Calculated properties

[HSE06-D3(BJ)//r2SCAN+rVV10] α-cristobalite SiO2(101) with 4.9 single silanols per nm², etch step (*O)SiF3 + HF(g) → *OH + SiF4(g) (HF breaking the last Si-O back bond), 1.63 nm² cell: computed energy gap E_g of the thin slab with its surface states prior to the reaction = 7.75 eV, vacuum-aligned HOMO level of the starting slab = -9.20 eV, E_LUMO (slab, before reaction, vs. vacuum) = -1.45 eV, computed band gap of the thin slab at the transition state, including surface states = 7.82 eV, computed thin-slab band gap including surface states after the reaction step and removal of any gaseous product = 7.76 eV, position of the slab's highest occupied electronic level after the step and loss of any gaseous product (vacuum level set to zero) = -9.22 eV
[optB88-vdW//rev-vdW-DF2] the reaction CH2NH* → CH2N* + H* on Si-terminated Mo5Si3(110) (remark: not checked against measurements): energy of reaction with all species adsorbed separately = -0.07 eV
[r2SCAN] low-density amorphous structure of InGaZnO₄ at 4.75 grams per cubic centimetre, Zn atom (bonded to 4 O at 1.97 to 2.02 Å), defect-free, quenched sample 5 (remark: such values missed their lab check; a learned potential made the glass): C_Q(⁶⁷Zn) = 29.4 MHz, electric-field-gradient (EFG) asymmetry η = 0.05
[r2SCAN] Si at the Σ3 (111)[1-10] symmetric tilt grain boundary in bcc W, one solute atom per 0.70 nm² (remark: only its sign was checked against measurements): Rice-Wang embrittlement energy per solute atom, signed negative for embrittlers and positive for cohesion enhancers, solute at its lowest-energy site on either fracture surface = -0.51 eV, change in the Griffith work of interfacial separation due to the solute (most stable site on either fracture surface) = -0.12 J/m2
[HSE06] Al on Ga's site near the interface of amorphous Al2O3 on amorphous InGaZnO4, 6.3 Å into the amorphous InGaZnO4 from interface 1 (remark: one site in one model; shallow levels aren't counted): thermodynamically stable charge state for all Fermi levels in the gap of amorphous InGaZnO₄ = 0.00 e
[r2SCAN+rVV10 with HSE06 band edges] In3AlAs4 (P-43m), W on Al's site, an ordered alloy, in the growth that favours it most, with chemical potentials relative to the elements of 0 eV for W and -1.03 eV for Al (remark: the defect may not keep this charge in a larger cell; not checked against measurements): defect formation energy at the valence band maximum (q = +3) = 1.85 eV
[LDA] ZrO₂ in the monoclinic P21/c phase, Sc substituting on 3.12% of cation sites and Cl on 1.56% of anion sites, stress-free, one quasi-random Zr31ScO63Cl cell (remark: not checked against measurements): pseudocubic lattice parameter, shortest axis = 5.087 Å, b_pc (a_pc ≤ b_pc ≤ c_pc) = 5.207 Å, largest pseudocubic lattice parameter = 5.212 Å
[HSE06] hafnium zirconate (Pc, no. 7), native O interstitial neighboring a native O interstitial (Oᵢ–Oᵢ), polar orthorhombic phase, Hf and Zr in alternate (001) planes, charge -1, spin 1/2, about C1 symmetry, nucleus: O with 1 O at 2.01 Å, 2 Hf at 2.06 to 2.46 Å and 1 Zr at 2.10 Å, part of the defect and with the most spin (remark: this charge is never the stable one): isotropic hyperfine interaction with the oxygen-17 nucleus = -62.6 MHz, ¹⁷O dipolar hyperfine coupling T (A∥ = a_iso + 2T) = -90.7 MHz, e²qQ/h for ¹⁷O = -8.38 MHz, EFG asymmetry (V_xx − V_yy)/V_zz = 0.23, net unpaired spin inside the atomic Voronoi polyhedron = 0.554 electrons, PAW-sphere s spin population of the atom = 0.011 electrons